Calculated properties

Calculations on Ag4NiPdSn2 [P-4m2] ([001]–[110] shear strain: +1.5%) with GGA-PBEsol (remark: doubtful) yield a density of states at the Fermi level of 0.428 states/eV per atom.